At the RPBE ΔSCF on r²SCAN+rVV10 geometries level, a C atom (bonded to 3 H and N; one of 4 alike) of intact adsorbed Hf(NEtMe)4 on clean W(110) surface (coverage 0.67 per nm²) (remark: its lab check passed, but had no case like this) shows a core-level C 1s binding energy (from the Fermi level, calibrated to one measured line) of 285.41 eV. According to rev-vdW-DF2//r²SCAN+rVV10, the etch step (*N)2(*NH)Si(OH) + HCl(g) → (*N)2SiCl(OH)···*NH2 (HCl adding across the Si-N back bond (to *NH)) on β-Si3N4(0001) with 6.0 NH2 and 6.0 NH per nm² (1.50 nm² cell) (remark: not checked against measurements; a proton is already shared or passed in the adsorbed state) has an adsorption energy before reaction (negative if bound) of -0.91 eV.